Calculated properties

ScTlSe2 (space group R-3m, #166) (-2.4% strain applied along the [0001] axis) was studied in PET-OMat-S (machine-learned potential), where its volume equals 26 Å³ per atom.
WMoTe4 (space group P-6m2, #187) was studied in r2SCAN+rVV10, where its calculated smallest direct gap equals 0.967 eV.
Within RPBE, Pb3ZrTi2O9 (space group Pmm2, #25) is found to have a calculated smallest direct gap of 2.410 eV.
Ir4SiGe3 (space group R3, #146) was studied in SevenNet-l3i5 (machine-learned potential), where its elastic constant C11 equals 174.2 GPa, its elastic constant C12 equals 110.8 GPa, its elastic constant C13 equals 40.71 GPa, its elastic constant C33 equals 107.6 GPa and its elastic constant C44 equals 7.72 GPa.
GaAlN2 (space group P3m1, #156) (under biaxial strain of +1.6% in the (0001) plane) was studied in PBEsol, where its volume equals 11 Å³ per atom.
Within PBE, RhPt2Pd2Au3 (space group P2/m) (-2% biaxial strain in the (001) plane) is found to have a volume of 16 Å³ per atom.
monoclinic GaAlO3 ([001], [010] shear strain component = +6.75%) was studied in LDA (remark: doubtful), where its hole mass (harmonic mean over directions) equals 4.059 m_e.
Within rev-vdW-DF2, GaPbTe (space group R-3m, #166) (under biaxial strain of -0.5% in the (0001) plane) is found to have a volume of 32 Å³ per atom.
Within GW (G0W0@PBE), Sc2Ti2O7 (space group C2/m) (+1.5% uniaxial strain along [100]) is found to have a calculated smallest direct gap of 5.934 eV.
Within SevenNet-0 (machine-learned potential), TaC (space group P6_3/mmc, #194) (initialized in the wurtzite phase) is found to have a shear modulus (Hill average) of 48.40 GPa, a Young's modulus (Hill average) of 136.0 GPa and an energy relative to the P-62m structure of -215.9 meV/atom. As measured, TaC (B1, Fm-3m) has a shear modulus of 220 GPa (300 K). As measured, TaC (Fm-3m) has a Young's modulus of 560 GPa.
Sn7ZnO8 (space group Pmm2) was studied in PBE+D3(BJ), where its electron effective mass equals 0.35 electron masses.
Within PET-OMat-S (machine-learned potential), CdCuO2 (space group P-4m2, #115) is found to have a bulk modulus of 107 GPa.
Ga3Al3As5Sb (space group P3m1, #156) was studied in HSE06, where its calculated smallest direct gap equals 0.683 eV.
EuOs12C6 (space group R-3m, #166) was studied in PBE+U, where its formation energy equals 0.7 eV per atom.
NbP (space group I4_1md, #109) ((100) in-plane biaxial strain of +1.5%, no out-of-plane cell relaxation) was studied in PBEsol, where its energy relative to the unstrained cell equals 9.068 meV/atom and its mean in-plane stress, positive in tension equals 6.322 GPa.
Within MACE-MPA-0 (machine-learned potential), HfZrIrP (space group Pm) is found to have a volume of 18 Å³ per atom.